Computed values

Compound; Symmetry; System; observed; Theory; Remark; Result
ThCl4; I41/a; -; formation enthalpy = -1186.8 kJ/mol (tetragonal, 298 K); r2SCAN+SOC; -; ΔHf -2.52 eV per atom
La8AgSn2; C2/m; (100) surface, 9.4 Å film; -; BEEF-vdW; -; average DOS within approximately ±0.2 eV of the Fermi level 1.158 states/eV per atom
SrAsH; R3m, #160; neutral hydrogen vacancy defect, 48-atom cell; -; AM05; doubtful; "M_tot per cell 0.498 μB; largest atomic spin magnetic moment 0.221 μB"
(100)-oriented HfPd₂Cu surface; I4/mmm, #139; 5.9 Å film; -; DFT (PBEsol); -; surface energy per unit area 2.26 J/m²
Ba2MgRuO6; Fm-3m; Os substituting for Ru, 1 in 4; -; HISS; not the ground state; "M_tot per cell 8 μB; largest atomic spin magnetic moment 1.778 μB"
Ruddlesden-Popper barium orthostannate; -; carbon-for-oxygen substitution (next to 1 Sn), 25% C; -; HSE06 hybrid DFT; -; "lattice parameter along the a axis 4.257 Å; lattice parameter c 13.71 Å; mean nearest-neighbor distance dNN of the dopant site 2.212 Å; atomic volume change ΔΩ/Ω0 8.628 %"
CuF₃ (copper(III) fluoride); -; ultrathin sheet; -; r2SCAN+D3(BJ)-ATM; -; IP 10.17 eV
LaNiSiN; P4/nmm, #129; oxygen-for-nitrogen substitution, 1 in 8; -; HSEsol; -; average DOS within approximately ±0.4 eV of the Fermi level 0.338 states/eV per atom
Heusler FeCo₂Ge; Fm3̄m, #225; lead-for-iron substitution, 1 in 8; -; r2SCAN meta-GGA; -; "lattice parameter along the a axis 5.767 Å; doped-site bond distance d_avg, averaged over the 8 nearest neighbours 2.593 Å; atomic volume change ΔΩ/Ω0 3.378 %"
Ta₄TiPt₃; Cmmm, #65; -; -; r2SCAN meta-GGA; -; ΔHf -0.55 eV per atom
Hf₂WTiC₄; R3m, #160; phosphorus-for-carbon substitution (next to 3 Hf and 3 W), 1 in 16; -; r2SCAN meta-GGA; -; "lattice parameter along the a axis 3.219 Å; lattice parameter c 31.24 Å; doped-site bond distance d_avg, averaged over the 6 nearest neighbours 2.457 Å; atomic volume change ΔΩ/Ω0 3.304 %"
Zr₃InB; Pm3̄m, #221; -; -; BEEF-vdW; -; average DOS within approximately ±0.4 eV of the Fermi level 0.590 states/eV per atom
ordered Sr₀.₂₅Ca₀.₇₅O; Pm3̄m, #221; yttrium-for-strontium substitution, 1 in 8; -; r2SCAN meta-GGA; -; "lattice parameter along the a axis 4.885 Å; doped-site bond distance d_avg, averaged over the 6 nearest neighbours 2.310 Å; atomic volume change ΔΩ/Ω0 -0.989 %"
(100)-oriented Nb₄N₅ surface; I4/m, #87; 3.4 Å film; -; HISS+SOC; -; workfunction 3.02 eV
(101̄0)-oriented Fe₂CoNi₃ surface; P3̄m1, #164; 8.5 Å film; -; HSE06 hybrid DFT; doubtful: the cells may be in different spin or electronic states, so their differences needn't come from the stated change; total magnetic moment per atom 1.80 μ_B/atom
TaRh₆Pt₅; Cmmm, #65; neutral tantalum-on-platinum antisite (site 2 of 3), 36-atom cell; -; HSE06 hybrid DFT; -; average DOS within approximately ±0.4 eV of the Fermi level 0.678 states/eV per atom
ScTi₄In₅; P4/mmm, #123; -; -; optPBE-vdW; doubtful; total magnetic moment per atom 0.05 μ_B/atom
TiMo₆Al; C2/m, #12; -; -; r2SCAN meta-GGA; -; average DOS within approximately ±0.4 eV of the Fermi level 0.693 states/eV per atom
CdZnGeO₄; Cm, #8; -; -; AM05; -; "calculated widest gap in the density of states around EF 0.560 eV; calculated E_LUMO − E_HOMO 0.560 eV"
SrMnSb₂; P4/nmm, #129; cadmium-for-antimony substitution (8-fold site), 1 in 16; -; PBEsol+DMFT; not the ground state; "max. long-lived d moment (PM state) 3.954 μB; maximum short-time (τ = 0) d-shell moment 4.032 μB"
(100)-oriented Sc₅GeTe₄ surface; I4/m, #87; 9.1 Å film; -; HSE12s+SOC; -; workfunction 3.14 eV
CoGeO₃ (cobalt metagermanate); C2/c, #15; (001) facet, 7.4 Å film; -; HSE06 hybrid DFT; -; "average distance from each atom to its closest neighbor 1.782 Å; geometric slab thickness excluding atomic radii 6.503 Å; minimum interatomic distance 1.688 Å"
MnPdP; P4/nmm, #129; neutral palladium vacancy defect, 24-atom cell; -; r2SCAN meta-GGA; -; maximum host-atom displacement 0.093 Å
Ge₂Si₃C₂; Cm, #8; neutral carbon vacancy defect (site 2 of 4), 42-atom cell; -; AM05; -; average DOS within approximately ±0.4 eV of the Fermi level 0.165 states/eV per atom